{"compound": "Mg2Pd2Ga3", "space_group": "C2/m", "system": "(001) surface, 18.6 Å film", "method": "r²SCAN", "work function [eV]": 4.3}
{"compound": "NiPt3Ag2Cu2Al8", "space_group": "No. 42", "method": "PET-OMat-S (machine-learned potential)", "shear modulus (Hill average) [GPa]": 38.11, "Young's modulus (Hill average) [GPa]": 103.3, "highest zone-centre vibration of the computed cell [cm⁻¹]": 397.8, "energy of mixing from Pt2AgCuAl4 and Ni2AgCuAl4 in the Pmm2 structure [meV/atom]": 10.10, "Poisson's ratio (Hill average)": 0.355, "longitudinal speed of sound in a polycrystal [km/s]": 4.500}
{"compound": "Mg4Al7Ge", "space_group": "C2", "system": "close pair", "method": "HISS", "remark": "doubtful: it includes the strain energy of another functional's geometry", "interaction energy of the pair (negative for attraction) [eV]": 0.051}
{"compound": "CrAlF6", "space_group": "R-3", "method": "HSE06", "energy of formation [eV per atom]": -3.4}
{"compound": "CaPtH4", "system": "thin film exposing the (001) face, around 10 Å in thickness, indices relative to the ordered structure's axes, outermost H exchanged for Br", "method": "PBEsol", "work function [eV]": 3.5}
{"compound": "Cu2ZnGeTe4", "space_group": "I-42m", "system": "Nb substituting for Ge, 1 in 5", "method": "HSE06", "net spin moment of the cell [μB]": 1, "largest spin moment on one atom [μB]": 0.819}
{"compound": "Hf2VPt (110)", "space_group": "No. 123", "system": "4.6 Å thick film", "method": "r²SCAN", "surface energy [J/m²]": 1.9}
{"compound": "CoNiCu4 (11-20)", "space_group": "No. 156", "system": "5.0 Å thick film", "method": "PET-OMat-S (machine-learned potential)", "surface energy [J/m²]": 1.9}
{"compound": "CoNiPt2", "space_group": "No. 123", "method": "rMS-RPBEl", "density of states within about 0.4 eV of the Fermi level [states/eV per atom]": 0.834, "spin polarisation near the Fermi level [%]": -38.25, "largest spin moment on one atom [μB]": 2.092}
{"compound": "AgVF6", "space_group": "No. 132", "system": "neutral vanadium-on-Ag antisite defect, supercell size: 32 atoms", "method": "PBEsol", "net spin moment of the cell [μB]": 4, "largest spin moment on one atom [μB]": 1.254}
{"compound": "WPt6Cu", "space_group": "No. 123", "system": "Co on the Pt site (Co_Pt) (next to 4 Cu and 8 Pt), 1 out of 24", "method": "r²SCAN+rVV10", "substitution energy [eV]": 0.3}
{"compound": "RuNbO4 (100)", "space_group": "No. 113", "system": "9.6 Å thick film", "method": "HISS", "remark": "doubtful", "theoretical band gap [eV]": 0.8}